Simulation summary

HSE06 hybrid DFT gives a sheet of Hf3TiS8 (-3% biaxial strain in its plane) a VBM depth below vacuum of 6.57 eV.
DFT (PBEsol) gives a 2D form of tungsten disulphide (biaxially strained in plane by -1%) a VBM depth below vacuum of 5.70 eV.
DFT-LDA gives a 2D form of As2SSb2Te5 a VBM depth below vacuum of 4.71 eV.
HLE17 gives a sheet of NbSe2Cl2 (+1% uniaxial strain in its plane, at right angles to a shortest lattice vector) a VBM depth below vacuum of 6.87 eV.
HSE12s gives a sheet of MgCl2 (-0.5% biaxial strain in its plane) a VBM depth below vacuum of 9.38 eV.
DFT (PBEsol) gives a 2D form of GeSe6Sn2 (biaxially strained in plane by +0.5%) a VBM depth below vacuum of 5.83 eV.
rVV10 predicts that a sheet of Hf3TiSe8 has a VBM depth below vacuum of 5.53 eV.
HSE06 hybrid DFT gives a 2D form of AsB2N a VBM depth below vacuum of 5.76 eV.
SCAN+rVV10 gives a 2D form of BiGeSbSe4 (remark: doubtful) a VBM depth below vacuum of 5.85 eV.
rev-vdW-DF2 gives a 2D form of aluminium monoselenide (biaxially strained in plane by -1%) a VBM depth below vacuum of 6.15 eV.
r2SCAN meta-GGA gives a 2D form of Se3Te5Ti4 (in the Zr4Se3Te5 lattice) (remark: doubtful) a VBM depth below vacuum of 5.08 eV.
DFT (PBEsol) predicts that a 2D form of Ge2SeTe (remark: doubtful) has a VBM depth below vacuum of 4.13 eV.